| formula | system | method | remark | shift of the vacuum level from the unmodified surface (against the potential deep in the slab) [eV] |
|---|---|---|---|---|
| Si(111) bearing one H per top Si atom, following adsorption of 0.9 HCl per nm² | 1.15 nm² surface cell | RPBE//r²SCAN+rVV10 | a rebuilt layer, which a real surface needn't reach; r2SCAN+rVV10 missed its lab check on level shifts | 0.31 |
| initially bare HfO2(-111) (monoclinic phase), 3.1 O/nm² exchanged, 2 F in for every O out | 1.31 nm² surface cell | RPBE//r²SCAN+rVV10 | - | 0.55 |